amorphous Ga2O3, O atom (bonded to 3 Ga; 3.32 Å from the defect) at an O vacancy (charge 0; the missing O was bonded to 3 Ga; nearest metals Ga at 1.4 Å, Ga at 1.5 Å, Ga at 2.3 Å, Ga at 3.2 Å and Ga at 3.6 Å) by r2SCAN meta-GGA (remark: not checked against measurements; a learned potential made the glass; with the core hole its sign may differ) => initial-state O 1s binding-energy shift (relative to its element's mean in the defect-free film) -0.17 eV, initial-state O 1s binding-energy shift (relative to the same atom without the defect) -0.24 eV
amorphous phase of In-Ga-Zn-O with 3:1:1 cation stoichiometry, O atom (bonded to 3 In and 1 Zn; 3.68 Å from the defect) at an O vacancy (charge +2; the missing O was bonded to 2 In and 2 Zn; nearest metals Zn at 2.2 Å, In at 2.4 Å, In at 2.5 Å, Zn at 2.7 Å and Ga at 3.4 Å) by r2SCAN meta-GGA (remark: not checked against measurements; a learned potential made the glass; without the cell's charged background, about 0.2 eV higher per unit of positive charge; with the core hole its sign may differ) => initial-state O 1s binding-energy shift (relative to its element's mean in the defect-free film) 0.65 eV, initial-state O 1s binding-energy shift (relative to the same atom without the defect) 0.18 eV